amorphous Si-Ba-Y-O-N (cation ratio Si:Ba:Y = 70:20:10, N/(N+O) = 0.16); r²SCAN+rVV10 (remark: a learned potential made the glass); Cahill-Pohl minimum thermal conductivity at 300 K 0.92 W/(m K); Cahill-Pohl minimum thermal conductivity at high temperature 1.0 W/(m K); longitudinal speed of sound 5.23 km/s; transverse speed of sound 2.94 km/s
amorphous ZnMgInGaOx (Zn:Mg:In:Ga = 31:30:29:10); r²SCAN+rVV10 (remark: a learned potential made the glass); Cahill-Pohl minimum thermal conductivity at 300 K 1.0 W/(m K); Cahill-Pohl minimum thermal conductivity at high temperature 1.1 W/(m K); longitudinal speed of sound 5.43 km/s; transverse speed of sound 2.75 km/s
amorphous Si75Ca25 oxynitride with 18% N; r²SCAN+rVV10 (remark: a learned potential made the glass); Cahill-Pohl minimum thermal conductivity at 300 K 1.1 W/(m K); Cahill-Pohl minimum thermal conductivity at high temperature 1.3 W/(m K); longitudinal speed of sound 6.20 km/s; transverse speed of sound 3.47 km/s
amorphous Si0.103C0.808N0.09:H (22 at.% H, 1.987 g/cc); r²SCAN+rVV10 (remark: a learned potential made the glass); Cahill-Pohl minimum thermal conductivity at 300 K 1.7 W/(m K); Cahill-Pohl minimum thermal conductivity at high temperature 2.5 W/(m K); longitudinal speed of sound 9.03 km/s; transverse speed of sound 5.19 km/s
amorphous Sn29In28Zn25Ga18 oxide; r²SCAN+rVV10 (remark: a learned potential made the glass); Cahill-Pohl minimum thermal conductivity at 300 K 0.95 W/(m K); Cahill-Pohl minimum thermal conductivity at high temperature 1.1 W/(m K); longitudinal speed of sound 5.15 km/s; transverse speed of sound 2.63 km/s
amorphous Al72La28 oxide; r²SCAN+rVV10 (remark: a learned potential made the glass); Cahill-Pohl minimum thermal conductivity at 300 K 1.1 W/(m K); Cahill-Pohl minimum thermal conductivity at high temperature 1.3 W/(m K); longitudinal speed of sound 6.00 km/s; transverse speed of sound 3.30 km/s
amorphous In-Sn-Zn-O (cation ratio In:Sn:Zn = 37:36:27); r²SCAN+rVV10 (remark: a learned potential made the glass); Cahill-Pohl minimum thermal conductivity at 300 K 0.94 W/(m K); Cahill-Pohl minimum thermal conductivity at high temperature 1.1 W/(m K); longitudinal speed of sound 5.21 km/s; transverse speed of sound 2.60 km/s
amorphous Ge–Sb–Se (15 at.% Ge, 54 at.% Sb and 31 at.% Se); r²SCAN+rVV10 (remark: a learned potential made the glass; its conductivities tend to be high); Cahill-Pohl minimum thermal conductivity at 300 K 0.31 W/(m K); Cahill-Pohl minimum thermal conductivity at high temperature 0.32 W/(m K); longitudinal speed of sound 2.61 km/s; transverse speed of sound 1.45 km/s
amorphous germanium lead oxide (Pb/(Ge+Pb) = 0.16); r²SCAN+rVV10 (remark: a learned potential made the glass); Cahill-Pohl minimum thermal conductivity at 300 K 0.63 W/(m K); Cahill-Pohl minimum thermal conductivity at high temperature 0.66 W/(m K); longitudinal speed of sound 3.43 km/s; transverse speed of sound 1.96 km/s
amorphous TaSiTeOx (Ta:Si:Te = 64:30:6); r²SCAN+rVV10 (remark: a learned potential made the glass); Cahill-Pohl minimum thermal conductivity at 300 K 0.76 W/(m K); Cahill-Pohl minimum thermal conductivity at high temperature 0.82 W/(m K); longitudinal speed of sound 4.03 km/s; transverse speed of sound 2.34 km/s
amorphous As–Se (44 at.% As and 56 at.% Se); r²SCAN+rVV10 (remark: a learned potential made the glass; its conductivities tend to be high); Cahill-Pohl minimum thermal conductivity at 300 K 0.26 W/(m K); Cahill-Pohl minimum thermal conductivity at high temperature 0.27 W/(m K); longitudinal speed of sound 2.19 km/s; transverse speed of sound 1.16 km/s
amorphous Sn65In24Zn11 oxide; r²SCAN+rVV10 (remark: a learned potential made the glass); Cahill-Pohl minimum thermal conductivity at 300 K 0.94 W/(m K); Cahill-Pohl minimum thermal conductivity at high temperature 1.0 W/(m K); longitudinal speed of sound 5.09 km/s; transverse speed of sound 2.60 km/s